Computed values

[r2SCAN ΔSCF on r2SCAN+rVV10 geometries] unpassivated silicon (100) in the p(2×2) tilted-dimer structure, surface Si atom (bonded to 3 Si, and to P of the adsorbate; 0.5 Å below the adsorbate-free surface's top heavy atom) beside intact adsorbed PCl3, coverage 0.85 per nm² (remark: its lab check passed, but had no case like this; at best metastable, as a reacted form is lower): Si 2p3/2 binding energy (referenced to the vacuum level of the adsorbate-free surface, calibrated to one measured line) = 104.85 eV, Si 2p3/2 chemical shift referenced to the substrate's own Si 2p3/2 line = 0.61 eV, Si 2p3/2 core-level shift excluding final-state screening, relative to the same line of the substrate = 0.54 eV, final-state component of the Si 2p3/2 CLS (referenced to the substrate line) = 0.07 eV
[HSE06 ΔSCF on r2SCAN+rVV10 geometries] bare AlN(10-10), Si atom (in SiH3; bonded to 3 H, and to N of the surface) of reacted SiH4 (split into SiH3 (on N) and H (on Al)), coverage 1.08 per nm² (remark: its lab check passed, but had no case like this; other products may be lower): Si 2p3/2 binding energy (referenced to the vacuum level of the adsorbate-free surface, calibrated to one measured line) = 106.33 eV
[r2SCAN ΔSCF on r2SCAN+rVV10 geometries] amorphous HfO2 with a surface OH density of 6.7 nm⁻², Si atom (bonded to O and 3 C) of intact adsorbed SiMe3(OEt), coverage 0.84 per nm² (remark: its lab check passed, but had no case like this; one small patch, and a learned potential made the glass): Si 2p3/2 binding energy (referenced to the vacuum level of the adsorbate-free surface, calibrated to one measured line) = 105.81 eV
[PBEsol ΔSCF on r2SCAN+rVV10 geometries] α-cristobalite SiO2(101) slab with single (Q3) silanols at a coverage of 4.9 nm⁻², surface Si atom (bonded to 3 O, and to N of the adsorbate; 1.4 Å below the adsorbate-free surface's top heavy atom) beside the adsorbed product of the step OH* + aniline → NHPh* + H2O, coverage 0.61 per nm² (remark: its lab check passed, but had no case like this; the product may have lower forms): Si 2p3/2 binding energy (referenced to the vacuum level of the adsorbate-free surface, calibrated to one measured line) = 108.04 eV, Si 2p3/2 chemical shift referenced to the substrate's own Si 2p3/2 line = -0.36 eV
[PBEsol ΔSCF on r2SCAN+rVV10 geometries] α-Al2O3 (0001) (hydroxylated, bridging OH: 15.3 nm⁻²), Si atom (in ClH2Si; bonded to 2 H and Cl, and to O of the surface) of the adsorbed product of the step O-H* + SiH2Cl2 → O-SiH2Cl* + HCl, coverage 0.73 per nm² (remark: its lab check passed, but had no case like this; the product may have lower forms): Si 2p3/2 binding energy (referenced to the vacuum level of the adsorbate-free surface, calibrated to one measured line) = 106.25 eV
[PBEsol ΔSCF on r2SCAN+rVV10 geometries] Mo(110), with half a layer of O in threefold hollows (2×1), Si atom (in SiH2; bonded to 2 H, and to 2 O of the surface) of reacted SiH2I2 (split into SiH2 (on O) and 2 × I (on Mo)), coverage 0.89 per nm² (remark: its lab check passed, but had no case like this; other products may be lower): Si 2p3/2 binding energy (referenced to the Fermi level, calibrated to one measured line) = 101.73 eV
[PBEsol ΔSCF on r2SCAN+rVV10 geometries] bare CoSi2(111), ending in a Si-Co-Si trilayer, surface Si atom (bonded to 3 Co and 2 Si, and to O of the adsorbate; level with the adsorbate-free surface's top heavy atom) beside intact adsorbed CO2, coverage 0.91 per nm² (remark: its lab check passed, but had no case like this): Si 2p3/2 binding energy (referenced to the Fermi level, calibrated to one measured line) = 99.90 eV, Si 2p3/2 chemical shift referenced to the substrate's own Si 2p3/2 line = 0.33 eV
[r2SCAN ΔSCF on r2SCAN+rVV10 geometries] clean NiSi(010) (Pnma setting, b the shortest axis), surface Si atom (bonded to 4 Ni and Si, and to Sn of the adsorbate; level with the adsorbate-free surface's top heavy atom) beside intact adsorbed SnCl4, coverage 0.89 per nm² (remark: its lab check passed, but had no case like this; the thin slab distorts; the surface is metastable, as it has a lower form; partly dissociated, with a bond stretched by over 18%; at best metastable, as a reacted form is lower): Si 2p3/2 binding energy (referenced to the Fermi level, calibrated to one measured line) = 99.45 eV, Si 2p3/2 chemical shift referenced to the substrate's own Si 2p3/2 line = -0.12 eV, Si 2p3/2 core-level shift excluding final-state screening, relative to the same line of the substrate = -0.03 eV, final-state component of the Si 2p3/2 CLS (referenced to the substrate line) = -0.09 eV
[PBEsol ΔSCF on r2SCAN+rVV10 geometries] bare Rh(111), Si atom (in H3NSi3; bonded to H and N, and to 3 Rh of the surface; one of 3 alike) of reacted trisilylamine (split into H3NSi3 (on Rh) and 6 × H (on Rh)), coverage 1.01 per nm² (remark: its lab check passed, but had no case like this; other products may be lower): Si 2p3/2 binding energy (referenced to the Fermi level, calibrated to one measured line) = 99.74 eV
[RPBE ΔSCF on r2SCAN+rVV10 geometries] bare (0001)-oriented ruthenium surface, Si atom (in BrSi; bonded to Br, and to 3 Ru of the surface) of reacted SiBr4 (split into BrSi (on Ru) and 3 × Br (on Ru)), coverage 0.99 per nm² (remark: its lab check passed, but had no case like this; other products may be lower): Si 2p3/2 binding energy (referenced to the Fermi level, calibrated to one measured line) = 99.30 eV
[PBEsol ΔSCF on r2SCAN+rVV10 geometries] clean C54-TiSi2(001), surface Si atom (bonded to Si and 4 Ti, and to Ta of the adsorbate; 0.1 Å below the adsorbate-free surface's top heavy atom; one of 2 alike) beside intact adsorbed TaCl5, coverage 0.64 per nm² (remark: its lab check passed, but had no case like this; the thin slab distorts; the surface is metastable, as it has a lower form; at best metastable, as a reacted form is lower): Si 2p3/2 binding energy (referenced to the Fermi level, calibrated to one measured line) = 99.17 eV, Si 2p3/2 chemical shift referenced to the substrate's own Si 2p3/2 line = 0.02 eV
[HSE06 ΔSCF on r2SCAN+rVV10 geometries] bare (0001) β-Si3N4, surface Si atom (bonded to 3 N, and to Cl of the adsorbate; 0.3 Å below the adsorbate-free surface's top heavy atom; one of 3 alike) beside intact adsorbed ZrCl4, coverage 0.67 per nm² (remark: its lab check passed, but had no case like this; the surface is metastable, as it has a lower form): Si 2p3/2 binding energy (referenced to the vacuum level of the adsorbate-free surface, calibrated to one measured line) = 107.63 eV, Si 2p3/2 chemical shift referenced to the substrate's own Si 2p3/2 line = 0.81 eV